Computed values

Task: estimate the r2SCAN meta-GGA result for a sheet of H4MgCdO4.
Answer: conduction-band effective mass 0.55 m₀

Task: estimate the DFT (PBE) result for LiZn2InSe4 (I-42m).
Answer: conduction-band effective mass 0.14 m₀